First-principles data

At the DFT (PBEsol) level, orthorhombic MgZnSnO₄ (space group #74) shows an elastic Debye temperature θD of 522.0 K.
At the HSE06 hybrid DFT level, monoclinic AuInTe₄ (space group #12) shows an elastic Debye temperature θD of 141.8 K.
According to DFT (PBEsol), monoclinic Au₂GeO₃ (space group #9) has an elastic Debye temperature θD of 178.6 K.
According to DFT (PBEsol), orthorhombic TaNbSb₂O₁₀ (space group #38) has an elastic Debye temperature θD of 301.8 K.
At the PET-OMat-S (machine-learned potential) level, TlCuAgInCl6 (space group R3) shows an elastic Debye temperature θD of 119.8 K.
At the DFT (PBEsol) level, rhombohedral BaCaCuAl (space group #160) shows an elastic Debye temperature θD of 155.5 K.
According to DFT (PBEsol), monoclinic BeGePAs (space group #9) has an elastic Debye temperature θD of 466.5 K.
According to GAM, rhombohedral ordered Mg₀.₅Zn₀.₅Se (space group #160) has an elastic Debye temperature θD of 253.9 K.